Computed values

Within HSE, intralayer interstitial O in free-standing monolayer WSe$_2$ (2H phase) is found to have a stable charge state at midgap Fermi level of 0.00 e and a unique stable charge state of 0.00 e.
Within rev-vdW-DF2, S adatom on free-standing monolayer 2H-MoTe$_2$ is found to have a stable charge state at midgap Fermi level of 0.00 e.